Compound	Space group	Case	Functional	Shortest bond length of Ag at the dislocation core [Å]	q_Löwdin(Ag) at the dislocation core [e]	Lowest-energy site to core center distance [Å]	Excess Voronoi cell volume at its preferred segregation site in the solute-free core [%]
W	Im-3m	Ag on W's site at the 1/2⟨111⟩ edge dislocation, Burgers vector 1/2⟨111⟩, line along ⟨112⟩, glide plane (110), one defect per 7.7 Å of line	PBEsol	2.73	0.55	1.8	16.7